First-principles data

MgFeO2 (space group Fddd) by r2SCAN+U => computed bandgap energy 2.5 eV
Cs<sub>5</sub>CI<sub>4</sub> (space group P-1) by HSE06 => computed bandgap energy 3.5 eV
CrGeI<sub>4</sub> (space group P2/m) by HSE06 => computed bandgap energy 1.9 eV
Li3Mn4CuP4 (space group P-42m) by HSE06 => computed bandgap energy 1.2 eV
Sr<sub>5</sub>GeAs<sub>2</sub> (space group P-1) by HSE06 => computed bandgap energy 0.2 eV
YSr<sub>2</sub>F<sub>7</sub> (space group P6<sub>3</sub>/mmc) by r2SCAN => computed bandgap energy 6.5 eV
FeMnO<sub>2</sub> (space group C2/m) by r2SCAN+U => computed bandgap energy 1.8 eV
CuO (space group Pbcm) by r2SCAN+U => computed bandgap energy 1.6 eV
TiSbO<sub>5</sub>C (space group Cmcm) by r2SCAN+U+rVV10 => computed bandgap energy 0.0 eV
Li4HgS3 (space group P-4m2) by HSEsol => computed bandgap energy 2.2 eV
OsYO<sub>4</sub> (space group P2<sub>1</sub>/c) by HSE06 => computed bandgap energy 2.1 eV
needle-like SrHfSe3 (space group Pnma) by DD-r2SCANH with spin-orbit coupling => computed bandgap energy 1.7 eV